With HSE06, we obtain for a (110)-oriented surface of MgZrIrAl in F-43m, #216 (4.5 Å film) (remark: doubtful: it includes the strain energy of another functional's geometry) a surface energy of 1.49 J/m².
Calculations on a (100)-oriented surface of Sr2ZnPAs in P21/m, #11 (7.0 Å film) with PBEsol+D3(BJ) (remark: doubtful: it includes the strain energy of another functional's geometry) yield a surface energy of 0.68 J/m².